First-principles data

amorphous 5:1:3 indium-gallium-zinc oxide, O atom (bonded to 4 In; 2.43 Å from the defect) at an O vacancy holding one H (charge -1; as H on metal; the missing O was bonded to 4 In; nearest metals In at 1.8 Å, In at 1.9 Å, In at 2.1 Å, In at 2.8 Å and Ga at 3.7 Å)
functional: LAK on r²SCAN geometries
remark: such values missed their lab check; a learned potential made the glass; it may ionize in a larger cell; metals trap two of the electrons, and in HSE06 such forms are almost never as stable as charge +1
¹⁷O quadrupole coupling C_Q (eQV_zz/h): 2.33 MHz

near-interfacial C_i defect in the SiO<sub>2</sub>-on-4H-SiC(1-100) structure, in amorphous SiO<sub>2</sub>, 1.0 Å from interface 2, coordinated by 1 C and 3 Si in charge state +2 and by 1 C and 2 Si in charge state -2
functional: HSE06
remark: one site in one model; one charge is only metastable; includes a wider rearrangement of the stack; the defect moves or rebonds away from this site; not converged with the cell's size; its depth differs with its charge; this method missed its lab check; includes rebonding
ΔQ between the relaxed geometries of charge states 0 and -2: 16.5 amu^½ Å

solid Mo(C9H14N2)(CO)5 (C9H14N2 has SMILES C=CCN1[C-]=[N+](CC=C)CC1), hypothetical molecular crystal isostructural with its tungsten counterpart, space group P21/c, 4 formula units per primitive cell
functional: rev-vdW-DF2
remark: this method missed its lab check on differences between like compounds; probably too high, as the crystal has no thermal expansion or disorder
molar entropy of sublimation at T = 298 K and p = 1 bar: 266 J/(mol K)

cubic Y<sub>2</sub>O<sub>3</sub>, aluminum substitutional on yttrium adjacent to a nitrogen substitutional on oxygen, most stable geometry for each charge state
functional: DD-r²SCAN
remark: the supercell may bias an open shell's anisotropy; not checked against measurements
minimum dE_f/dε over defect orientations for biaxial tensile strain in the (001) plane, charge state 0: 69 meV/%
maximum dE_f/dε over defect orientations for biaxial tensile strain in the (001) plane, charge state 0: 136 meV/%
strain sensitivity of the defect formation energy under [110] uniaxial tensile stress, signed minimum over orientations (q = 0): 15 meV/%
dE_f/dε for uniaxial stress ∥ [110] (ε > 0 in tension, q = 0, max. over orientations): 72 meV/%

diamond cubic Si [Fd-3m], gold substitutional adjacent to interstitial chromium, charge 0, spin 3/2, about C3v symmetry, nucleus: Si with 4 Si at 2.32 to 2.36 Å, 6.0 Å from the atom with the most spin, mean of 3 alike
functional: r²SCAN on HSE06 geometries
remark: may be spin-contaminated; sensitive to the k-mesh
integrated spin magnetization in the atom's Voronoi volume: -0.016 electrons

elementary step Zn(C<sub>2</sub>H<sub>5</sub>)<sub>2</sub>* → Zn(C<sub>2</sub>H<sub>5</sub>)* + C<sub>2</sub>H<sub>5</sub>* on Ir(111) in the presence of 4.8 preadsorbed C<sub>2</sub>H<sub>5</sub> per nm², slab cell with a surface area of 1.03 nm²
functional: harmonic transition-state theory on r²SCAN+rVV10//rev-vdW-DF2
remark: the same calculation in rev-vdW-DF2 missed its lab check on clean surfaces' barriers; may be too fast, as any rise to the separated fragments isn't counted
log₁₀ of the reaction probability per gas-surface collision at 300 °C, without blocking by the layer: 0.0

the reaction Ti(N(CH3)2)3(Cp)* → Ti(CH3NCH2)(N(CH3)2)2(Cp)* + H* on Si-terminated C54-TiSi2(111) precovered with 2.8 (Cp) per nm², 1.82 nm² cell
functional: harmonic transition-state theory on optB88-vdW//rev-vdW-DF2
remark: the same calculation in rev-vdW-DF2 missed its lab check on clean surfaces' barriers; may be too fast, as any rise to the separated fragments isn't counted
log10 of the rate constant of the forward reaction in s⁻¹ at 200 °C: 2.5
log10 of the rate constant of the forward reaction in s⁻¹ at 300 °C: 4.1
log10 of the rate constant of the forward reaction in s⁻¹ at 400 °C: 5.2
log₁₀ of the reaction probability per gas-surface collision at 300 °C, without blocking by the layer: -6.1

aqueous oxidation of the Si-Ge bond of Si(OH)-Ge at a corner of a ten-atom cage cut from silicon and capped with H, as on a (111) face, with Si elsewhere (a cluster model of SiGe) by H2O2, multistep oxidation in 1 M etchant with 3 extra explicit solvent waters
functional: ωB97M-V/SMD//B3LYP-D4
remark: this method missed its lab check; ωB97M-V's barriers for Ge and SiGe are far above those from measured etch rates
ΔE‡_elec(gas) contribution to ΔG‡ (25 °C): -11.5 kJ/mol
implicit solvation term in ΔG‡ (25 °C): 49.9 kJ/mol
zero-point correction to the Gibbs free energy barrier at 25 °C: -0.8 kJ/mol
thermal enthalpy correction to ΔG‡ (excluding ZPE) at 25 °C: 0.9 kJ/mol
entropic barrier −TΔS‡ at 25 °C: 53.9 kJ/mol